Computed values

compound & space group & case & method & remark & result \\
\hline
HfVS$_2$Se$_2$ & C2/m, No. 12 & 2D sheet, 1-layer slab & rVV10 & - & work function 5.75 eV \\
Rh8CoNi & P2/m & - & r2SCAN & doubtful & heat of formation 0.02 eV atom⁻¹ \\
In5Sn6 & C2/m & - & r2SCAN & - & density of states within about 0.4 eV of the Fermi energy 0.427 states/eV per atom; Hill-averaged shear modulus G$_H$ 15.61 GPa; E$_{Hill}$ 41.89 GPa; ν$_{VRH}$ 0.341; polycrystalline P-wave velocity 3.052 km s⁻¹; S-wave velocity of the polycrystalline material 1.498 km s⁻¹ \\
NbW$_4$Mo & Cmm2, No. 35 & - & r2SCAN+SOC & - & calculated VBM–CBM gap 0.00 eV \\